the oxygen vacancy with an added nitrogen atom near the interface of amorphous HfO₂ deposited on monolayer MoS₂ (1.1 Å from interface 1 on the amorphous HfO₂ side) was studied in r2SCAN+rVV10 (remark: one site in one model; shallow levels aren't counted; the defect moves or rebonds away from this site; a stable charge may be missing; a more oxidized form may be more stable), where its stable charge with the Fermi level at the VBM of monolayer MoS2 equals 3 e and its stable charge with the Fermi level at the CBM of monolayer MoS2 equals -1 e.